DFT-HSE06 predicts that As on Ge's site next to P on Ge's site in diamond-cubic Ge in Fd-3m (net spin 1 μB at charge +1 and 0 μB at charge 0, in a metastable form at charge 0) (remark: the pair isn't bound at some charges; such energies were too low in their lab check) has a vertical emission energy if radiative (electron capture at charge +1) of 0.22 eV, a vertical photoionization energy (electron release from charge 0) of 0.54 eV, a vertical emission energy if radiative (hole capture at charge 0) of 0.25 eV and a vertical photoionization energy (hole release from charge +1) of 0.57 eV.
DFT-HSE06 predicts that the Be–vacancy pair (Be_C–V_C) in carbon in Fd-3m, No. 227 (total spin moment of 0 μB in the 0 charge state and 1 μB in the -1 charge state) (remark: such energies were too low in their lab check) has a vertical emission energy if radiative (electron capture at charge 0) of 3.15 eV, a vertical photoionization energy (electron release from charge -1) of 3.56 eV, a vertical emission energy if radiative (hole capture at charge -1) of 1.74 eV and a vertical photoionization energy (hole release from charge 0) of 2.15 eV.
HISS predicts that the Al-Si pair (Al_Si–Si_N) in beta-silicon nitride in P6_3/m, No. 176 (N site in a shell of 3 Si, mean radius 1.73 Å, charge states +2 and +1 with net moments of 0 μB and 1 μB respectively) (remark: it has rearranged away from the named sites; one charge is never the lowest (negative U); such values missed their lab check) has a vertical emission energy if radiative (electron capture at charge +2) of 2.63 eV, a vertical photoionization energy (electron release from charge +1) of 6.28 eV, a vertical emission energy if radiative (hole capture at charge +1) of 0.34 eV and a vertical photoionization energy (hole release from charge +2) of 3.99 eV.
DFT-r2SCAN gives the H-O pair (H_i–O_i) in zinc-blende SiGe in F-43m, No. 216 (ordered-alloy cell, N↑ − N↓ equivalent to 1 μB with defect charge 0 and 0 μB with defect charge -1) (remark: one charge is never the lowest (negative U); such energies were too low in their lab check) a vertical emission energy if radiative (electron capture at charge 0) of 0.10 eV and a vertical photoionization energy (hole release from charge 0) of 0.68 eV.
DFT-r2SCAN predicts that N in an interstitial position (N_i) in α-alumina in R-3c, No. 167 (total spin moment of 2 μB in the +1 charge state and 1 μB in the 0 charge state) (remark: the same atoms are lower as another defect; such energies were too low in their lab check) has a vertical emission energy if radiative (electron capture at charge +1) of 3.82 eV, a vertical photoionization energy (electron release from charge 0) of 6.78 eV, a vertical emission energy if radiative (hole capture at charge 0) of 0.38 eV and a vertical photoionization energy (hole release from charge +1) of 3.34 eV.
DFT-HSE06 gives Pb on Zr's site in monoclinic ZrO2 in P21/c (net spin 0 μB at charge 0 and 1 μB at charge -1) (remark: one charge is never the lowest (negative U); the host also self-traps holes; such energies were too low in their lab check) a vertical emission energy if radiative (hole capture at charge -1) of 2.10 eV and a vertical photoionization energy (hole release from charge 0) of 4.37 eV.
HISS gives Ti on Al's site next to interstitial H in wurtzite AlN in P63mc (net spin 0 μB at charge +2 and 1 μB at charge +1, in a metastable form at charge +2) (remark: one charge is never the lowest (negative U); the pair isn't bound at some charges; such values missed their lab check) a vertical emission energy if radiative (electron capture at charge +2) of 2.97 eV, a vertical photoionization energy (electron release from charge +1) of 4.99 eV, a vertical emission energy if radiative (hole capture at charge +1) of 1.62 eV and a vertical photoionization energy (hole release from charge +2) of 3.65 eV.
DFT-r2SCAN gives the Ge-N pair (Ge_Si–N_i) in silicon (spin magnetic moments of 1 and 0 μB in charge states 0 and -1, respectively, metastable in charge state 0) (remark: such energies were too low in their lab check) a vertical emission energy if radiative (electron capture at charge 0) of 0.52 eV, a vertical photoionization energy (electron release from charge -1) of 0.72 eV, a vertical emission energy if radiative (hole capture at charge -1) of 0.05 eV and a vertical photoionization energy (hole release from charge 0) of 0.26 eV.
DFT-r2SCAN gives a substitutional Cu impurity at the Ga site (Cu_Ga) in gallium arsenide (total spin moment of 2 μB in the 0 charge state and 1 μB in the -1 charge state) (remark: depends on the cell's size; such energies were too low in their lab check) a vertical emission energy if radiative (electron capture at charge 0) of 0.72 eV, a vertical photoionization energy (electron release from charge -1) of 0.83 eV, a vertical emission energy if radiative (hole capture at charge -1) of 0.13 eV and a vertical photoionization energy (hole release from charge 0) of 0.24 eV.
DD-r2SCAN gives the W-O pair (W_In–O_i) in IGZO in P2/m, No. 10 (ordered-cation cell, In site, coordination number 6 (O), d_avg = 2.19 Å, M = 0 μB (q = +3), M = 1 μB (q = +2), metastable at q = +2) (remark: one charge is never the lowest (negative U); such values missed their lab check) a vertical emission energy if radiative (electron capture at charge +3) of 0.41 eV, a vertical photoionization energy (electron release from charge +2) of 2.48 eV, a vertical emission energy if radiative (hole capture at charge +2) of 1.61 eV and a vertical photoionization energy (hole release from charge +3) of 3.67 eV.
DFT-HSE06 gives interstitial O in MgO in Fm-3m (net spin 1 μB at charge +1 and 0 μB at charge 0) (remark: such energies were too low in their lab check) a vertical emission energy if radiative (electron capture at charge +1) of 4.54 eV and a vertical photoionization energy (hole release from charge +1) of 2.00 eV.
DFT-HSE06 predicts that N on O's site in anatase TiO2 in I41/amd (net spin 2 μB at charge +3 and 1 μB at charge +2, in a metastable form at charge +3) (remark: one charge is never the lowest (negative U); such energies were too low in their lab check) has a vertical emission energy if radiative (electron capture at charge +3) of 0.73 eV.
DD-r2SCAN predicts that a substitutional Bi impurity at the Y site (Bi_Y) in C-type yttrium oxide (Y site in a shell of 6 O, mean radius 2.28 Å, charge states +2 and +1 with net moments of 0 μB and 1 μB respectively) (remark: one charge is never the lowest (negative U); such values missed their lab check) has a vertical emission energy if radiative (electron capture at charge +2) of 2.65 eV and a vertical photoionization energy (electron release from charge +1) of 5.53 eV.
DFT-HSE06 gives the Sc-vacancy pair (Sc_Hf–V_O) in monoclinic hafnium oxide (O site with 4 Hf ligands, mean bond length 2.20 Å, net spin moment 1 μB when the charge is 0 and 0 μB when it is -1, metastable geometry at charge 0) (remark: the host also self-traps holes; such energies were too low in their lab check) a vertical emission energy if radiative (hole capture at charge -1) of 3.01 eV and a vertical photoionization energy (hole release from charge 0) of 4.98 eV.
DFT-HSE06 predicts that a substitutional Cd impurity at the Sn site (Cd_Sn) in cassiterite (tin dioxide) (total spin moment of 2 μB in the 0 charge state and 1 μB in the -1 charge state) (remark: such energies were too low in their lab check) has a vertical emission energy if radiative (electron capture at charge 0) of 1.34 eV, a vertical photoionization energy (electron release from charge -1) of 2.52 eV, a vertical emission energy if radiative (hole capture at charge -1) of 0.34 eV and a vertical photoionization energy (hole release from charge 0) of 1.52 eV.
HISS gives the Mg-vacancy pair (Mg_Ga–V_Ga) in gallium nitride (spin magnetic moments of 2 and 3 μB in charge states 0 and -1, respectively, metastable in charge state 0) (remark: may be a broken-symmetry spin state; the spin is unsure; such values missed their lab check) a vertical emission energy if radiative (electron capture at charge 0) of 1.82 eV, a vertical photoionization energy (electron release from charge -1) of 3.17 eV, a vertical emission energy if radiative (hole capture at charge -1) of 0.89 eV and a vertical photoionization energy (hole release from charge 0) of 2.24 eV.